DFT results

When the splitting of surface-bound Ta(NH3)F4 into surface-bound TaF4 and NH3 on the nitrogen-terminated (10-11) face of the epsilon phase of TaN is calculated with rev-vdW-DF2 (remark: the barrier may be too low, as DFT didn't follow the whole path), the Ta-N distance in the transition state (breaking bond) is 2.74 Å, the magnitude of the transition state's imaginary frequency (rigid slab) is 59 cm-1, the net Bader charge on the adsorbate in the transition state is -0.47 e and the zero-point correction to the forward barrier is -0.02 eV.